DFT results

NH4In(C2O4)2·2H2O (No. 180) by r²SCAN+rVV10 → energy of formation -1.12 eV per atom
Rb4LiMn3Br12 (Im-3m) by r²SCAN+U+rVV10 → energy of formation -1.55 eV per atom
Gd5Si3 (No. 193) by DFT-r2SCAN → energy of formation -0.73 eV per atom
CuBiF5 (No. 15) by DFT-r2SCAN → energy of formation -2.22 eV per atom
C14H26N2O8 (No. 5) by r²SCAN+rVV10 → energy of formation -0.49 eV per atom
CoTe2I (No. 12) by r²SCAN+rVV10 → energy of formation -0.13 eV per atom
HoPbCsBr6 (No. 149) by r²SCAN+rVV10 → energy of formation -1.75 eV per atom
CaGdO(BO3) (Pnma) by DFT-r2SCAN → energy of formation -3.33 eV per atom
Th2CH2 (No. 164) by DFT-r2SCAN → energy of formation -0.63 eV per atom
La4P3Cl (No. 65) by r²SCAN+rVV10 → energy of formation -1.96 eV per atom
U2CeNa3Se6 (No. 12) by r²SCAN+rVV10 → energy of formation -1.69 eV per atom
C20H22CuO4 (No. 2) by r²SCAN+rVV10 → energy of formation -0.18 eV per atom
PbCs2Cl3F (No. 71) by r²SCAN+rVV10 → energy of formation -2.17 eV per atom
GaMnSc2C (No. 123) by DFT-r2SCAN → energy of formation -0.63 eV per atom
MnNa2GeBr6 (No. 146) by r²SCAN+U+rVV10 → energy of formation -1.23 eV per atom
VWPt2 (Cmmm) by DFT-r2SCAN → energy of formation -0.42 eV per atom
Ba2In2Sn2P (C2/m) by DFT-r2SCAN → energy of formation -0.64 eV per atom
Y3RbF10 (No. 186) by DFT-r2SCAN → energy of formation -4.30 eV per atom
ZnNiCoFe (No. 216) by DFT-r2SCAN → energy of formation -0.16 eV per atom
YTb2Cs3Te6 (No. 12) by r²SCAN+rVV10 → energy of formation -1.67 eV per atom
Mo6HgS8 (No. 148) by DFT-r2SCAN → energy of formation -0.74 eV per atom
NpIn2PbCl8 (No. 10) by r²SCAN+U → energy of formation -1.51 eV per atom
ScKS4 (No. 125) by DFT-r2SCAN → energy of formation -1.30 eV per atom
Ga4NiHf (No. 63) by DFT-r2SCAN → energy of formation -0.34 eV per atom
IrSc2Ge2 (No. 127) by DFT-r2SCAN → energy of formation -0.97 eV per atom
CoCuP2O7 (No. 1) by r²SCAN+U → energy of formation -2.00 eV per atom
Hf2PbSrO6 (No. 44) by DFT-r2SCAN → energy of formation -3.20 eV per atom
CoBO3 (No. 167) by r²SCAN+U → energy of formation -1.88 eV per atom
CuAgIn2 (Imm2) by DFT-r2SCAN → energy of formation 0.02 eV per atom
PaPoO (P4/nmm) by r²SCAN+rVV10 → energy of formation -2.35 eV per atom
PdLi3 (No. 225) by DFT-r2SCAN → energy of formation -0.26 eV per atom
Sc4IrPd3 (P4/mmm) by DFT-r2SCAN → energy of formation -0.96 eV per atom